{"compound": "Al2O12W3", "space_group": "No. 146", "method": "DFT-r2SCAN", "crystal density [g/cm^3]": 4.60, "ΔE vs. competing phases [meV per atom]": 50, "atomization energy per atom [eV/atom]": 6.39, "measured": "Al2O12W3 (Pbcn): density 5080 kg/m³"}
{"compound": "Au4K2S3", "space_group": "No. 121", "method": "DFT-r2SCAN", "formation enthalpy [eV/atom]": -0.60}
{"compound": "Be2N2OSi", "space_group": "No. 26", "method": "DFT-r2SCAN", "calculated smallest valence-to-conduction band separation at the same k-point [eV]": 6.61}
{"compound": "C2ReSc", "space_group": "No. 194", "method": "DFT-PBE", "net magnetization [Bohr magnetons per atom]": 0.00}
{"compound": "Cs3Au3SbP", "space_group": "R3m", "method": "r2SCAN+rVV10", "net magnetization [Bohr magnetons per atom]": 0.00}
{"compound": "NaCl-type LuTe", "method": "r2SCAN+rVV10", "crystal density [g/cm^3]": 9.27, "ΔE vs. competing phases [meV per atom]": 63, "atomization energy per atom [eV/atom]": 4.78, "electronic density of states at the Fermi level N(EF) [per eV per atom]": 0.51}
{"compound": "Na2MnAs", "space_group": "P4/nmm", "method": "DFT-r2SCAN", "calculated band gap [eV]": 0.00}
{"compound": "Ruddlesden–Popper O7Sr3V2", "space_group": "No. 139", "method": "DFT-r2SCAN", "maximum local moment m_max [μ_B]": 0.81, "spontaneous magnetization [T]": 0.16, "spin polarization ratio at the Fermi energy (absolute value) [%]": 100, "energy of the lowest non-ferromagnetic order relative to the ferromagnetic state [meV per magnetic atom]": 0.0}
{"compound": "Cl3CoCs", "space_group": "No. 221", "method": "r2SCAN+U+rVV10", "net magnetization [Bohr magnetons per atom]": 0.00}
{"compound": "HgPo4SiTl2", "space_group": "No. 121", "method": "DFT-HSE06", "calculated smallest valence-to-conduction band separation at the same k-point [eV]": 0.54}
{"compound": "O4PY", "space_group": "No. 181", "method": "DFT-HSE06", "calculated smallest valence-to-conduction band separation at the same k-point [eV]": 7.26, "measured": "O4PY (I41/amd): band gap 8.1 eV"}
{"compound": "B2CaGa2O7", "space_group": "No. 40", "method": "DFT-HSE06", "formation enthalpy [eV/atom]": -2.45}